Computed values

- splitting of cyclo[CH(O)CH2CH2CHCHCH2CH2CH] into cycloocta-1,5-diene and atomic oxygen on iridium (111) (all species adsorbed), cod: 1,5-cyclooctadiene: rev-vdW-DF2 TS O···C distance (bond cleavage) 2.03 Å, modulus of the imaginary harmonic frequency of the transition structure on a rigid slab 401 1/cm, net adsorbate charge at the transition state from Bader analysis -0.68 e, ΔZPE‡ (forward) 0.03 eV